DFT results

[HISS] O vacancy in the near-interface region of SiO2 on polar-face Al0.25Ga0.75N, N-face (000-1) Al0.25Ga0.75N/a-SiO2 interface 2, site 1.4 Å into the SiO2, bonded to 2 Si (remark: one site in one model; a metastable level in HSE06; the same calculation in HSE06 missed its lab check): +1/0 CTL relative to the Al0.25Ga0.75N VBM = 1.73 eV
[HSE06] beta-gallium(III) oxide, Ca–vacancy complex (Ca_Ga–V_Ga), on two Ga sites with 4 and 6 O neighbours (mean bond lengths 1.84 and 2.00 Å, respectively), total moment 2 μB at q = +2 and 1 μB at q = +1, metastable geometry at q = +2 and +1 (remark: one charge is never the lowest (negative U); the same atoms are lower as another defect; may be a broken-symmetry spin state; such values missed their lab check): ħΩ (charge +2, +2/+1 configuration coordinate) = 35 meV, relaxation energy in charge state +1, from the equilibrium geometry of charge state +2 = 1.35 eV, Huang–Rhys factor in charge state +1, starting from the geometry of charge state +2 = 33, ħΩ (charge +1, +2/+1 configuration coordinate) = 36 meV
[PBEsol on r²SCAN geometries] molybdenum phosphide (No. 187), Y replacing Mo (remark: not checked against measurements): heat of solution of yttrium (references: bulk Y and bulk Mo) = 0.59 eV
[ωB97X-D3(BJ)] insertion reaction CoCl2 + SiCl2 → Co(SiCl3)Cl in the gas phase (remark: a ground state's spin is unsure): Hirshfeld partial charge on Co in the reaction product = 0.47 e, Hirshfeld partial charge on Si in the reaction product = 0.18 e
[LAK on r²SCAN geometries] Zn2SnO4 (P4122) with Ti on 12.5% of the Zn sites (3.1×10²¹ cm⁻³), periodic array of neutral dopants, site beside 6 O, at the undoped r2SCAN lattice, no spin-orbit coupling (remark: not checked against measurements; dopant states pin the Fermi level, so the carrier count is an estimate): Fermi level relative to the conduction band minimum in the rigid-band model of the undoped host with the same number of electrons = 1.762 eV, Fermi-level DOS of the undoped crystal in the rigid-band approximation (RBA) at the same electron density n = 3.1e+21 per eV per cm³
[rev-vdW-DF2] bare GaN(10-10) surface, ordered monolayer of the sulfonic acid C10H5F17O3S (R-SO3H → RSO3* + H*, R = 1H,1H,2H,2H-perfluorodecyl, H* on a surface anion) (remark: this kind of calculation missed its lab check): energetically most favorable coverage on a per-molecule basis (out of 2.03, 2.43 and 3.04) = 3.04 molecules/nm²
[r²SCAN-D4/SMD//B3LYP-D4] HF-mediated oxidation of the Si-H linkage of cluster SiH(GeH3)2-H (SiGe model) by H2O2 in H2O, extra explicit H2O: 3, etchant: 1 M and preassociated, oxidation: multistep (remark: this method missed its lab check): G(reactant complex) − G(separated reactants) at 25 °C = 27.0 kJ mol⁻¹, Gibbs free energy of the first transition state (Si-O bond formation and H transfer) relative to the separated reactants at 25 °C = 129.7 kJ mol⁻¹, ΔGIM relative to the sum of the isolated reactants (adduct intermediate, T = 25 °C) = 95.3 kJ mol⁻¹, G(TS2) − G(separated reactants) at 25 °C (TS2: H–O formation, Si–H and O–O cleavage) = 101.3 kJ mol⁻¹, relative Gibbs energy of the post-reaction complex (25 °C, separated reactants as zero) = -390.2 kJ mol⁻¹
[PBEsol] fcc nickel, Ni-vacancy-assisted migration of Ni-site Sn, path: the lowest for long-range travel: diffusion barrier = 1.35 eV
[ωB97X-D3(BJ)] gas-phase ligand exchange Rh(hfac)(CO)2 + Zn(C2H5)2 → Rh(C2H5)(CO)2 + Zn(C2H5)(hfac), hfac: hexafluoroacetylacetonate: ΔS of reaction at 1 bar and 298 K = 6.0 J/(mol K), ZPE contribution to the enthalpy of reaction = -3.1 kJ mol⁻¹
[HSE06] wurtzite aluminum nitride, Ca–Ge complex (Ca_Al–Ge_Al), charge -1, spin 1/2, about C1 symmetry, nucleus: Al with 4 N at 1.81 to 1.92 Å, 3.28 Å from the atom with the most spin (remark: this charge is never the stable one): ²⁷Al quadrupolar coupling constant = -4.88 MHz, quadrupolar asymmetry parameter ηQ = 0.75, site spin magnetisation (Voronoi-cell integration) = 0.011 electrons, Ns↑ − Ns↓ in the atom's PAW sphere = 0.002 electrons, local p-channel spin population (PAW-sphere projection) = 0.003 electrons, atomic d spin population ρd (PAW sphere) = 0.002 electrons
[harmonic transition-state theory on rev-vdW-DF2] reaction Sc(Me-amd)Cp2* → Sc(cyclo[CCHCHCHCH])(Me-amd)(Cp)* + H* on Al/Sc-terminated Al3Sc(111) precovered with 15.3 Al per nm², 2.03 nm² cell, Me-amd: N,N'-dimethylacetamidinate (remark: this method missed its lab check on clean surfaces' barriers; the surface itself rearranges; the layer rearranges into a higher form than its reference, and a lower one may exist; the barrier may be too low, as DFT didn't follow the whole path; only an estimate, as no saddle converged; may be too fast, as any rise to the separated fragments isn't counted): log10 of the forward rate constant in s⁻¹ at 200 °C = 5.1, log10 of the forward rate constant in s⁻¹ at 300 °C = 6.1, log10 of the forward rate constant in s⁻¹ at 400 °C = 6.9, log10 of the fraction of gas-phase collisions with the surface that lead to reaction at 300 °C = -4.2
[r2SCAN] nickel monosilicide (No. 62), Hf diffusion via vacancies, replacing nickel, paired with a nickel vacancy, b the shortest and c the longest axis (remark: not checked against measurements; the host rearranges differently round the pair and the lone vacancy): vacancy–solute binding energy, positive for attraction = 0.78 eV
[rev-vdW-DF2] the reaction AlCl4* → AlCl3* + Cl* on Al/Ru-terminated RuAl(110): breaking Al-Cl bond distance at the TS = 2.43 Å, magnitude of the TS imaginary frequency with the slab atoms held fixed = 81 cm^-1, Bader charge on the adsorbate in the transition state (net) = -0.66 e, zero-point energy contribution to the forward activation barrier = -0.01 eV
[PW6B95-D3(BJ)//ωB97X-D3(BJ)] gas-phase protolysis Ir(EtCp)(CO)2 + CH3OH → Ir(CH3O)(CO)2 + EtCpH, EtCpH: 1-ethylcyclopentadiene (remark: the same calculation in ωB97M-V missed its lab check on transition metals' reaction enthalpies): reaction enthalpy ΔHr (298 K) = 161.2 kJ mol⁻¹
[ωB97X-D3(BJ) (ωB97X-V for some structures)] gas-phase reaction of Ni(CO)3 with N2H4 giving the oxidative-addition product Ni(NH2)2(CO)3 (remark: a species has a lower, rearranged form; a species is a high-lying triplet, not what would really form): ΔS of reaction at 1 bar and 298 K = -101.1 J/(mol K), ZPE contribution to the enthalpy of reaction = -16.4 kJ mol⁻¹
[LAK on r²SCAN geometries] amorphous In-Ga-Zn-O (In:Ga:Zn = 5:1:6), In atom (neighbours O at 2.07, 2.15, 2.19, 2.19, 2.20 and 2.48 Å; nearest metal Zn at 2.91 Å; 5.59 Å from the defect) at an O vacancy with one H 2.7 Å away (charge 0; as H on metal; the missing O was bonded to 2 In and 2 Zn; the metals nearest to the vacant site are In at 2.0 Å, Zn at 2.0 Å, In at 2.2 Å, Zn at 2.7 Å and Ga at 3.6 Å) (remark: not checked against measurements; a learned potential made the glass; the isotropic part lacks core polarization; this form is never the stable one in HSE06): a_iso(¹¹⁵In) = 41.3 MHz, principal ¹¹⁵In hyperfine coupling constant of least magnitude = 38.0 MHz, principal value of A(¹¹⁵In) with the second-largest magnitude = 38.3 MHz, strongest principal hyperfine coupling to the indium-115 nucleus = 47.7 MHz
[r2SCAN] CuAu-I ordered InGaAs2 (P-4m2), Si on In's site next to interstitial H, In and Ga in alternate (001) planes (the real alloy is mostly random), charge 0, Cs symmetry, local vibrational mode: the 3rd highest of 5, a bend or wag of H across its bond to Si: harmonic frequency = 817 cm^-1, harmonic mode frequency ω (64-site supercell, Brillouin zone sampled at one point) = 825 cm^-1, ω_harm (defect H → D) = 584 cm^-1
[B3LYP-D4/C-PCM] Int2 (Sn(OH)3-OSn(OH)3 + H3PO4, Sn–O cleavage, SnO2 cluster model, aq.), 2 further explicit waters, etchant at 1 mol/L, a path on which the metal first binds the new group; at this point: with the bond whole and a new group other than water on the metal: Sn–O distance to the leaving group = 2.167 Å
[r2SCAN] amorphous In-Ga-Zn oxide (In:Ga:Zn = 3:1:2), In atom (bonded to 5 O and 1 H; to 6 O without the defect; 2.07 Å from the defect) at an O vacancy holding one H (charge -1; as H on metal; the missing O was bonded to 1 In, 1 Ga and 2 Zn; nearest metals Ga at 2.0 Å, Zn at 2.1 Å, Zn at 2.1 Å, In at 2.5 Å and Ga at 3.3 Å) (remark: such values missed their lab check, which had only other elements; a learned potential made the glass; it may ionize in a larger cell; metals trap two of the electrons, and in HSE06 such forms are almost never as stable as charge +1): C_Q(¹¹⁵In) = -164 MHz, ηQ = 0.37
[RPBE//rev-vdW-DF2] atom of oxygen bound to the Si-terminated (112) face of tetragonal WSi2 already covered with 16.9 extra silicon atoms per square nanometer, slab cell with a surface area of 1.24 nm² (remark: the same calculation in rev-vdW-DF2 missed its lab check on clean surfaces; the surface itself rearranges; the layer rearranges into a lower form than its reference; the layer has a lower arrangement that the search missed): formation energy w.r.t. H2O(g) + H2(g) = -1.29 eV
[LAK on r²SCAN geometries] a-InGaO (In:Ga = 2:1), O atom (bonded to 2 In and 1 Ga; 2.68 Å from the defect) at an O vacancy holding two H (charge 0; as two H on metals; the missing O was bonded to 4 In; nearest metals In at 2.2 Å, In at 2.2 Å, In at 2.3 Å, In at 2.4 Å and Ga at 3.7 Å) (remark: such values missed their lab check; a learned potential made the glass): C_Q (e²qQ/h) of ¹⁷O = 5.19 MHz
[LDA] perovskite SrZrO3 with 1 Ta for Zr and 1 N for O in 8 formula units, lowest arrangement found, stress-free, space group P1, pseudocubic axes a ≤ b ≤ c (remark: not checked against measurements; the cell is polar, so this may be a frozen ferroelectric's response; includes local shifts around the defects): ionic polarisation using formal charges = 3.4 μC cm⁻²
[HSE06 on r²SCAN geometries] a-InZnO (In:Zn = 1:5), O atom (bonded to 2 In and 2 Zn; 2.67 Å from the defect) at an O vacancy holding one H (charge -1; as H on metal; the missing O was bonded to 1 In and 3 Zn; nearest metals Zn at 1.7 Å, Zn at 1.9 Å, In at 2.1 Å, Zn at 2.6 Å and Zn at 2.9 Å) (remark: such values missed their lab check; a learned potential made the glass; it may ionize in a larger cell; metals trap two of the electrons, and in HSE06 such forms are almost never as stable as charge +1): C_Q (e²qQ/h) of ¹⁷O = 3.49 MHz
[r2SCAN] diamond cubic silicon, Sn–F complex (Sn_Si–F_i), N↑ − N↓ equivalent to 0 μB at q = +1 and 1 μB at q = 0, higher-lying local minimum at q = +1 (remark: it has rearranged away from the named sites; one charge is never the lowest (negative U); the pair isn't bound at some charges): configuration coordinate displacement ΔQ for the +1/0 transition = 2.80 amu^½ Å, maximum atomic displacement between charge states +1 and 0 = 0.41 Å
[LAK on r²SCAN geometries] a-InZnO (In:Zn = 1:3), O atom (bonded to 4 Zn; 3.38 Å from the defect) at an O vacancy with one H 3.4 Å away (charge -1; as H on metal; the missing O was bonded to 4 Zn; the metals nearest to the vacant site are In at 1.8 Å, Zn at 1.9 Å, Zn at 1.9 Å, Zn at 2.7 Å and Zn at 3.1 Å) (remark: such values missed their lab check; a learned potential made the glass; it may ionize in a larger cell; metals trap two of the electrons, and in HSE06 such forms are almost never as stable as charge +1): C_Q (e²qQ/h) of ¹⁷O = 2.60 MHz
[HSE06+D3(BJ)] S vacancy near the interface of amorphous SiO2 on single-layer MoS2, 1.5 Å into the 2D MoS2 monolayer from interface 2, 3 Mo nearest neighbours (remark: one site in one model; one charge is only metastable; the defect moves or rebonds away from this site; includes a wider rearrangement of the stack; not converged with the cell's size; this method missed its lab check): configuration coordinate displacement ΔQ for the +2/+1 transition = 7.5 amu^½ Å
[HSE06 ΔSCF on r²SCAN+rVV10 geometries] bare monoclinic ZrO2(-111), Si atom (bonded to 4 H, and to O of the surface) of intact adsorbed SiH4, coverage 0.75 per nm² (remark: not checked against measurements; at best metastable, as a reacted form is lower): Si 2p3/2 CLS relative to Si coordinated to 4 H in an isolated SiH4 molecule = -1.46 eV
[HSE06] baddeleyite-type hafnia, C–Sc complex (C_O–Sc_Hf), charge +1, spin 1, on the O site with 3 Hf at a mean 2.08 Å, about C1 symmetry, nucleus: Sc with 6 O at 2.06 to 2.19 Å and 1 C at 2.31 Å, part of the defect, 2.31 Å from the atom with the most spin (remark: transition-metal guests' couplings missed their lab check; the ground state is unsure): smallest-magnitude principal value of the ⁴⁵Sc hyperfine tensor = 0.59 MHz, principal ⁴⁵Sc hyperfine coupling constant (second largest in magnitude) = -3.39 MHz, largest-magnitude principal value of the ⁴⁵Sc hyperfine tensor = 20.9 MHz, core-polarization contribution to the ⁴⁵Sc isotropic hyperfine coupling constant = -6.50 MHz
[harmonic transition-state theory on rev-vdW-DF2] the reaction RuH2(PF3)4* → RuH(PF3)4* + H* on Ru/Si-terminated CsCl-type RuSi(110) (remark: this method missed its lab check on barriers): log10 of the fraction of gas-phase collisions with the surface that lead to reaction at 300 °C = -0.9
[ωB97M-V//ωB97X-D3(BJ)] gas-phase dissociative ionization e⁻ + RhCp(vtms) → RhCp + SiMe3(vinyl)⁺ + 2 e⁻, vtms: vinyltrimethylsilane (remark: not checked against measurements): thermochemical threshold Eth(0 K) = 11.19 eV
[r²SCAN molecular dynamics] initially clean Ge(100)-p(2×2) (asymmetric dimers) with 6.3 HCl/nm² added, recoil ejection of GeHCl2 from the surface, center-of-mass impulse on GeHCl2 along the outward normal, with its Ge atom 1.80 Å below the highest atom and 1 Ge-Ge bond to the substrate, cell area 1.28 nm², T = 0 K (remark: this method missed its lab check on differences between elements' cohesive energies; the threshold for a recoil of one of its atoms alone could be quite different): critical recoil energy = 3.06 eV, threshold recoil energy normalized to the frozen-atom removal energy = 1.33
[r²SCAN+rVV10//rev-vdW-DF2] CH3OH* → CH3O* + H* on acac-precovered Rh(111) (1.9 acac/nm²), 1.57 nm² cell, acac: acetylacetonate (remark: the same calculation in rev-vdW-DF2 missed its lab check on clean surfaces' barriers; the barrier may be too high, as the path starts above the reactants' lowest state; any barrier to entering the layer is left out; the slab's lower magnetic state isn't used): transition-state level on the energy profile, with the gas-phase reactant as zero = 0.01 eV